Simulation summary

formula & symmetry & system & method & remark & result \\
\hline
B4NP2As & Pm & - & DFT-PBEsol & - & density 3.837 g/cm^3; mean nearest-neighbour distance 1.788 Å; unit-cell parameter a 5.091 Å; lattice parameter b 3.079 Å; cell length c 5.360 Å; conventional unit cell angle β 90.17 degrees \\
FrK2Au3Sb2 & R-3m & - & DFT (r2SCAN) & - & hole effective mass mh* harmonically averaged over directions 0.382 m_0 \\
monoclinic C₅H₅Cl₃Ti & No. 11 & at 1.5 gigapascals & optB88-vdW & - & theoretical band gap 2.44 eV \\
tetragonal SnCd₃Se₄ & No. 139 & -2% isotropic strain within the (001) plane & DFT (r2SCAN) & - & atomic volume 23.4 A^3/atom \\
GeGaPSe & P3m1 & - & RPA@r2SCAN & - & enthalpy of formation -0.35 eV/atom \\
SnGeO4 & Cmmm & +2.4% biaxial strain in the (100) plane, other dimensions held & evGW0@PBEsol & - & theoretical direct gap Eg,dir 2.356 eV \\
rhombohedral Ca₃Nb₂O₈ & No. 166 & - & hybrid DFT (HSE06) & - & theoretical direct gap Eg,dir 5.827 eV \\
cubic MgZrCoIn & No. 216 & using the MgZrIrIn cell parameters & DFT (r2SCAN) & doubtful & theoretical band gap 0.00 eV \\
cubic Pt₆GaSn & No. 225 & at 6 gigapascals & DFT (r2SCAN) & - & density of states within about 0.2 eV of the Fermi energy 0.467 states/eV per atom \\
SrSn3Ti4O12 & Amm2 & -0.5% uniaxial strain along [010] & DFT-PBEsol & - & atomic volume 13.0 A^3/atom \\
orthorhombic Mg₆Zr₃Sc₅ & No. 38 & Amm2 ordering, 62% unlike pairs & DFT (r2SCAN) & - & enthalpy of formation -0.05 eV/atom \\
KGaBiH & P3m1 & - & r2SCAN+D3(BJ) & - & theoretical band gap 0.29 eV \\